Simulation summary

[r²SCAN] GaAl3P3Sb (Cm, monoclinic) (remark: without LO-TO splitting): highest Γ-point phonon frequency = 423 cm⁻¹
[GGA-PBEsol] FeCo2Ga3 (P4/mmm) (remark: without LO-TO splitting): highest Γ-point phonon frequency = 282 cm⁻¹
[rev-vdW-DF2] In3TeSeS (P3m1): cell volume per atom = 26.3 Å3/atom
[LDA] Hf2Br5Cl (Amm2, orthorhombic) (remark: doubtful: it includes the strain energy of another functional's geometry): formation energy = -1.69 eV/atom
[rev-vdW-DF2] B2 ScZn: elastic tensor component C44 = 66.77 GPa, Voigt-Reuss-Hill Poisson ratio ν_VRH = 0.261, vL (polycrystal) = 5.231 km s⁻¹, polycrystalline shear wave velocity = 2.975 km s⁻¹, ΘD (elastic) = 372.2 K
[HSEsol] AuGaS2 (I-42d): cell volume per atom = 20.5 Å3/atom
[r2SCAN+D3(BJ)-ATM] Rb6OTe2 (Fm-3m): static relative permittivity = 8.2
[TM] titanium monoaluminide (Pmma, orthorhombic): cell volume per atom = 15.9 Å3/atom
[HSE06] RbGaTe2 (I4/mcm, tetragonal): ρ_calc = 4.844 g/cm³, mean NN distance = 2.880 angstrom, unit-cell parameter a = 8.909 angstrom, lattice constant c = 7.090 angstrom, mean Rb-site bond distance (CN = 10) = 3.748 angstrom
[r²SCAN] HfRuIrAl (F-43m, cubic): unit-cell parameter a = 6.242 angstrom, ρ_calc = 13.62 g/cm³, mean NN distance = 2.703 angstrom
[rev-vdW-DF2] Mg2Ga2Se3Te2 (P-3m1, trigonal): incompressibility = 34 GPa
[GGA-PBEsol] Na2HgSiSe4 (I-42m, tetragonal): formation energy = -0.67 eV/atom